{"compound": "NbMoCSi", "space_group": "Pmm2", "method": "DFT (PBE)", "density of states within about 0.2 eV of the Fermi energy [states/eV per atom]": 0.483, "mean carrier speed at the Fermi energy [10⁵ m/s]": 3.963}
{"compound": "RuRhAl2", "space_group": "P4/mmm", "method": "r2SCAN+rVV10", "density of states within about 0.2 eV of the Fermi energy [states/eV per atom]": 0.345, "mean carrier speed at the Fermi energy [10⁵ m/s]": 6.687}
{"compound": "L12 Fe₃Ga", "space_group": "Pm3̄m", "method": "DFT (PBE)", "density of states within about 0.2 eV of the Fermi energy [states/eV per atom]": 0.462, "mean carrier speed at the Fermi energy [10⁵ m/s]": 2.821, "near-EF spin polarization [%]": -39.22, "Hill shear modulus [GPa]": 59.31, "Hill Young's modulus EH [GPa]": 159.5, "single-crystal elastic constant C11 [GPa]": 196.9}
{"compound": "AgCuSn₂", "space_group": "Pnnm", "method": "RPBE", "density of states within about 0.2 eV of the Fermi energy [states/eV per atom]": 0.359}
{"compound": "TeO2", "space_group": "P42/mnm", "method": "DFT (PBEsol)", "remark": "doubtful", "density of states within about 0.2 eV of the Fermi energy [states/eV per atom]": 0.051, "energy per atom referenced to the P212121 structure [meV atom⁻¹]": 193.3}
{"compound": "nickeline (NiAs)", "space_group": "P63/mmc", "method": "DFT (PBEsol)", "density of states within about 0.2 eV of the Fermi energy [states/eV per atom]": 0.549, "mean carrier speed at the Fermi energy [10⁵ m/s]": 5.812, "direction-averaged ωp [eV]": 6.572, "free-carrier plasma energy in the ab plane [eV]": 6.538, "c-axis unscreened plasma energy [eV]": 6.638, "direction-averaged ρλ [10⁻¹⁶ Ω m²]": 8.030}
{"compound": "Co₃Ni₂Ag", "space_group": "P3̄m1", "system": "constrained to the Co₃Ni₂Cu lattice", "method": "DFT (PBE)", "density of states within about 0.2 eV of the Fermi energy [states/eV per atom]": 1.052, "near-EF spin polarization [%]": -69.83, "largest atomic spin magnetic moment [μ_B]": 1.755}
{"compound": "NiInSn₂", "space_group": "P6̄m2", "method": "DFT (r2SCAN)", "remark": "doubtful", "density of states within about 0.2 eV of the Fermi energy [states/eV per atom]": 0.582}